DFT results

1. Mg2Ir2Li3Zn [C222]: LDA (remark: doubtful: it includes the strain energy of another functional's geometry) mixing enthalpy with respect to I4/mmm MgIrZn$_{2}$ and I4/mmm MgIrLi$_{2}$ -32.78 meV atom⁻¹
2. Mg$_{2}$Ir$_{2}$LiZn$_{3}$ [C222, no. 21]: PET-OMAD-S (machine-learned potential) (remark: doubtful: the cell and its end members may not have kept one structure) mixing enthalpy with respect to I4/mmm MgIrZn$_{2}$ and I4/mmm MgIrLi$_{2}$ -25.68 meV atom⁻¹